{"compound": "B1 lead telluride", "method": "mBJ", "theoretical smallest direct gap [eV]": 1.090, "experimental value": "smallest direct gap 0.32 eV (rocksalt, 300 K)"}
{"compound": "rock-salt CdS", "space_group": "Fm-3m", "method": "HSE06", "theoretical smallest direct gap [eV]": 2.724, "experimental value": "CdS (P63mc): band gap 2.42 eV (bulk)"}
{"compound": "Au3CsSe2", "space_group": "P-3m1", "method": "r²SCAN", "theoretical smallest direct gap [eV]": 2.515}
{"compound": "alpha-lithium oxide", "system": "-3% biaxial strain in the (001) plane, other dimensions held", "method": "GW (G0W0@PBEsol)", "theoretical smallest direct gap [eV]": 8.428}